Task: estimate the MACE-MPA-0 (machine-learned potential) result for NiPt3Ge2Si2 (Pm).
Answer: lowest optical phonon at the zone centre (negative if imaginary) 49.51 cm⁻¹

Task: estimate the PBEsol result for Cd3Hg3Zn2Se8 (Cmm2) ((001) biaxial strain, ε = +2.4%).
Answer: lowest optical phonon at the zone centre (negative if imaginary) 23.37 cm⁻¹

Task: estimate the MACE-MPA-0 (machine-learned potential) result for Ba2ScTaO6 (Pmm2).
Answer: lowest optical phonon at the zone centre (negative if imaginary) -91.12 cm⁻¹

Task: estimate the PET-OMAD-S+D3(BJ) (machine-learned potential) result for CaBe2As2 (P-3m1) (ε_[0001] = +2%, uniaxial).
Answer: lowest optical phonon at the zone centre (negative if imaginary) 95.20 cm⁻¹